DFT results

Crystal	Case	Theory	Remark	¹⁷O quadrupole coupling constant (C_Q) [MHz]
amorphous InGaZnO$_{4}$ with a low mass density of 4.75 g cm⁻³	O atom (bonded to 2 In, 1 Ga and 1 Zn; 3.63 Å from the defect) at an O vacancy (charge +2; the missing O was bonded to 3 In and 1 Ga; nearest metals In at 2.0 Å, Ga at 2.2 Å, In at 2.4 Å, In at 2.8 Å and Zn at 3.5 Å)	HSE06 on r2SCAN geometries	such values missed their lab check; a learned potential made the glass; the sign means little, as η is near 1	2.53